[optB86b-vdW] Ir3RuRh6Ni2Al12 [Fmm2] (remark: doubtful: it includes the strain energy of another functional's geometry): enthalpy of mixing ΔH_mix from the Pmmm end members Ru2Rh3NiAl6 and Ir2Rh3NiAl6 = -8.673 meV/atom